Calculated properties

When an O atom (bonded to 3 In and 1 Ga; 3.14 Å from the defect) at an O vacancy holding one H (charge -1; as H on metal; the missing O was bonded to 1 In, 1 Ga and 1 Zn; nearest metals Zn at 1.5 Å, Ga at 1.9 Å, In at 2.2 Å, Zn at 2.7 Å and In at 3.1 Å) in a-InGaZnO₄ at a low density of 5.24 g/cm³ is calculated with LAK on r2SCAN geometries (remark: such values missed their lab check; a learned potential made the glass; metals trap two of the electrons, and in HSE06 such forms are almost never as stable as charge +1), the C_Q (e²qQ/h) of ¹⁷O is -2.10 MHz.